1. orthorhombic LaIr$_2$Ga$_3$ [Cmcm, orthorhombic]: r2SCAN (remark: metallic, and in good metals electrons carry most of the heat) Debye mean of the sound speeds 2.30 km/s, highest sound speed in any direction 5.09 km/s, lowest sound speed in any direction 1.73 km/s, acoustic impedance of a polycrystal 47.0 MRayl, least lattice thermal conductivity at 300 K by Cahill's model 0.63 W/(m K)
2. triclinic Cu$_5$O$_2$(AsO$_4$)$_2$ [P$\bar{1}$, triclinic]: r2SCAN Debye mean of the sound speeds 3.06 km/s, highest sound speed in any direction 7.39 km/s, lowest sound speed in any direction 2.09 km/s, acoustic impedance of a polycrystal 28.3 MRayl, least lattice thermal conductivity at 300 K by Cahill's model 1.05 W/(m K)